Calculated properties

formula, theory, remark, result
film of trigonal La2O3(01-11) on LaOS(110), r²SCAN+rVV10, -, interfacial work of separation 0.992 J/m²; closest atomic contact across the interface 2.26 Å; interface dipole potential 0.0309 eV
Nb0.8Si0.2O2.4/4H-SiC heterojunction, r²SCAN with hybrid band edges, a learned potential made the glass, valence-band offset (semiconductor minus the insulator) 2.62 eV